{"formula": "Cu17Mg7O24", "sg": "Pmm2", "xc": "r2SCAN+U (on a learned potential's structures, which DFT didn't relax again where its forces were small, with any size correction from that potential's own relaxations)", "diffusion barrier of oxygen vacancies along the easiest route [eV]": 1.72}